{"compound": "Si(100) (2×1) reconstructed surface with every dimer atom capped by one H", "system": "reaction BuSH → SBu* + H* (by S-H scission, opening one of the surface's Si-Si bonds; BuSH = butanethiol), cell footprint 1.18 nm², gas pressure set to 10 Pa", "method": "transition-state theory on rev-vdW-DF2//r²SCAN+rVV10", "remark": "this method missed its lab check on sticking probabilities", "log10 of the site-normalised net rate (s⁻¹) at 150 °C, parallel reactions not considered": -11.8, "log10 of the site-normalised net rate (s⁻¹) at 250 °C, parallel reactions not considered": -9.6, "log10 of the site-normalised net rate (s⁻¹) at 350 °C, parallel reactions not considered": -8.2, "log10 of the site-normalised net rate (s⁻¹) at 450 °C, parallel reactions not considered": -8.0}
{"compound": "bare Ru(0001)", "system": "reaction Ru(tmm)(CO)3 → Ru(tmm)(CO)2* + CO* (Ru(tmm)(CO)3 = tricarbonyl(trimethylenemethane)ruthenium) at a full inhibitor layer of benzotriazole (bound by benzotriazole → C6H5N3*; 1.9 per nm²), 1.57 nm² cell, gas at 10 Pa", "method": "transition-state theory on r²SCAN+rVV10", "remark": "not checked against measurements; from a constrained structure, not a true saddle; the inhibitors move aside, over an unknown barrier; with estimated vibrations", "log10 of the site-normalised net rate (s⁻¹) at 150 °C, parallel reactions not considered": 4.2, "log10 of the site-normalised net rate (s⁻¹) at 250 °C, parallel reactions not considered": 4.2, "log10 of the site-normalised net rate (s⁻¹) at 350 °C, parallel reactions not considered": 4.1}